DFT results

Within HSE06, CrEuO8P2 [C2/c, no. 15] is found to have a theoretical band gap of 1.0 eV.